Computed values

[MACE-MPA-0 (machine-learned potential)] InGaS3 in P63/mmc: Hill-averaged shear modulus GH = 27.68 GPa, E_Hill = 74.35 GPa, elastic modulus C11 = 112.0 GPa, elastic modulus C12 = 77.89 GPa, elastic modulus C13 = 45.96 GPa, elastic modulus C33 = 146.8 GPa
[DFT-PBEsol] Rh6AgCu in C2/m: volumetric mass density = 12.02 g/cm³, average distance from each atom to its closest neighbor = 2.631 angstrom, unit cell dimension a = 8.504 angstrom, cell length b = 3.776 angstrom, lattice parameter c = 7.577 angstrom, conventional-cell β = 116.4 degrees
[MACE-MPA-0 (machine-learned potential)] MgCuHfO4 in Imma: formation energy per atom = -2.45 eV per atom
[r2SCAN+D3(BJ)] Sb3S3O2 in I4/mmm, biaxial ε∥ = -1.5%, (001) plane: strain-induced change in total energy = 6.453 meV/atom, average in-plane stress (tensile positive) = -3.685 GPa
[DFT-HSE06] La4SnAsTe2 in P2/m: Debye temperature (elastic) = 237.5 K
[DFT-r2SCAN] La2CdPtO6 in R-3, -2.4% uniaxial strain along [1-100]: strain-induced change in total energy = 1.903 meV/atom, axial stress under uniaxial loading (tensile positive) = -0.408 GPa
[rev-vdW-DF2] WSn2S2Se4 in P3m1, at 3 GPa: reflectivity at 589 nm = 35.64 %, refractive index at a wavelength of 589 nm = 3.681, optical constant k at λ = 589 nm = 0.984, refractive index at a wavelength of 193 nm = 1.677, optical constant k at λ = 193 nm = 2.458
[DFT-r2SCAN] Ca2CdO3 in Immm (remark: doubtful): directional harmonic mean hole mass ⟨1/mh*⟩⁻¹ = 1.165 m_e
[vdW-DF-cx] CaYCo2Si in Imm2, in the unit cell of CaYCo2Ga: electronic density of states near the Fermi level (within about 0.2 eV) = 0.939 states/eV per atom
[rVV10] Si2HCl5 in P2_1/c, at 0.5 GPa: V/N = 24.3 Å³/atom
[DFT-r2SCAN] Be3ZnS3Te in Pm: directional harmonic mean hole mass ⟨1/mh*⟩⁻¹ = 0.350 m_e, median optical transition energy E_med = 6.771 eV
[DFT-PBEsol] Cs2MnFeC6N6 in Fm-3m: computed VBM–CBM gap = 0.00 eV